Computed values

Experiment gives ZrO2 (phase not stated) a band gap of 5.8 eV (gate oxide). With DFT-HSE06, we obtain for ZrO2 in Pnma a theoretical bandgap of 5.8 eV.
Calculations on Zr2TiRh5 in Pbam, No. 55 with DFT-r2SCAN yield a real relative permittivity (n² − k²) at 633 nm of 6.6 and an ε″(633 nm) of 24.
Calculations on AgCoSe2 in P2_1/m, No. 11 with DFT-r2SCAN yield a bare plasma frequency ωpl of 0.25 eV, an RMS Fermi velocity of 1.57 ×10⁵ m/s, a minimum plasma frequency of 0.23 eV and a plasma frequency along the direction where it is highest of 0.26 eV.
With r²SCAN+U, we obtain for CrCmTeO6 in P-31c an average electron effective mass of 0.57 m₀.
Calculations on Sr3Pd4Si2 in C2/m, No. 12 with DFT-r2SCAN yield an electron occupation of the 4d subshell per palladium atom of 9.4, a DOS-weighted average of E − EF over occupied Pd 4d states of -3.35 eV, an electron occupation of the 3p subshell per silicon atom of 3.3 and a DOS-weighted average of E − EF over occupied Si 3p states of -2.95 eV.
Calculations on CsCl-type KF with DFT-r2SCAN yield an average electron effective mass of 0.51 m₀.
With DFT-r2SCAN, we obtain for LaY4Cu5 in P4/mmm, No. 123 a L* of 70, an a* value of 7, a CIE 1976 b* coordinate of 1 and a CIELAB chroma C* of 7.
Calculations on SrAu4Si2 in Cmmm with DFT-r2SCAN yield an interband part of Im ε(ω) at a photon energy of 0.5 eV of 32, an interband part of Im ε(ω) at a photon energy of 0.75 eV of 20, an interband part of Im ε(ω) at a photon energy of 1 eV of 18, an interband part of Im ε(ω) at a photon energy of 1.25 eV of 16, an interband part of Im ε(ω) at a photon energy of 1.5 eV of 15 and an interband part of Im ε(ω) at a photon energy of 2 eV of 14.